DFT results

Calculations on Mg2Cd2HgTe5 (R3m) with r2SCAN+SOC yield a hole mass (harmonic mean over directions) of 0.162 m_e.